Calculated properties

r2SCAN+rVV10 run on Ti2HfTe6, Al substituting for Ti in a sheet, 1 in 8 (remark: doubtful: it includes the strain energy of another functional's geometry) finished: substitution energy E_sub = 1.65 eV
GGA-PBEsol run on CdSn3Te4 (P4/mmm), (110) surface, 6.2 Å film (remark: doubtful) finished: density of states N(E) averaged over approximately EF ± 0.2 eV = 0.182 states/eV per atom
MVS run on Sn4Ru (Ccce, No. 68) finished: density of states N(E) averaged over approximately EF ± 0.2 eV = 0.524 states/eV per atom
GGA-PBEsol run on ZnKP (P63/mmc, No. 194), (11-20) surface plane, 6.1 Å film finished: electron affinity χ = 2.91 eV
r²SCAN run on NbLuSr2O6 double perovskite, neutral Sr vacancy, 40-atom cell finished: total spin moment per cell = 2 μ_B, largest single-site spin moment (m_max) = 0.216 μ_B
GGA-PBEsol run on Cu3AuPd (C2/c, No. 15) finished: ΔHf = -0.10 eV atom⁻¹
r2SCAN+rVV10 run on Tl2SrS2 (R-3m, No. 166) finished: elastic tensor component C44 = 24.44 GPa, polycrystalline Poisson's ratio ν (Hill average) = 0.256
GGA-PBEsol run on CrMoV2 (Fm-3m, No. 225), Hf substituting for Mo, 1 in 8 finished: substitution energy E_sub = 1.23 eV
HSE run on ReNbS2Te2 (Imm2, No. 44), neutral Te vacancy (next to 2 Nb and 1 Re), 36-atom cell finished: density of states N(E) averaged over approximately EF ± 0.4 eV = 0.331 states/eV per atom
r²SCAN run on Mo5Hf5Ge6 (P321, No. 150), Bi substituting for Ge (next to 2 Ge, 5 Hf and 4 Mo), 1 in 12 finished: substitution energy E_sub = 2.54 eV
r²SCAN run on Al6Ni3NbTa2 (Cm, No. 8), neutral Al vacancy (site 1 of 6), 36-atom cell finished: density of states N(E) averaged over approximately EF ± 0.4 eV = 0.629 states/eV per atom
PET-OMat-S (machine-learned potential) run on Ni3Pd2Co3 (R3m, No. 160), (11-20) surface plane, 6.4 Å film finished: surface energy γ = 1.91 J/m2
r2SCAN+rVV10 run on Mo3SnS4Se4 (P3m1), As substituting for S (site 2 of 4), 1 in 12 finished: length of lattice vector a = 3.352 Å, unit cell dimension c = 25.17 Å, average distance from the impurity site to the 3 nearest atoms = 2.558 Å, ΔV_atom/V_atom = -0.199 %
GGA-PBEsol run on FeSi-type RuSi (P213, No. 198), vanadium substituting for Ru, 1 in 16 (remark: doubtful: the moment doesn't fit the electron count, so bands are partly filled on this k-mesh) finished: total spin moment per cell = 0.878 μ_B, largest single-site spin moment (m_max) = 0.588 μ_B
GGA-PBEsol run on In2AlCo3Ir3Hf3 (Imm2, No. 44) finished: ΔE_mix vs. F-43m HfIrCoAl and F-43m HfIrCoIn = -1.477 meV per atom, polycrystalline Poisson's ratio ν (Hill average) = 0.329, isotropic aggregate VP = 4.627 km/s, polycrystalline transverse sound velocity = 2.336 km/s, θD from elastic constants = 313.4 K
GGA-PBEsol run on Fe3RuY2 (P63/mmc, No. 194), (10-10) surface plane, 8.7 Å film finished: average nearest-neighbour interatomic distance = 2.565 Å, vertical distance between the film's topmost and bottommost nuclei = 7.594 Å, shortest interatomic distance = 2.296 Å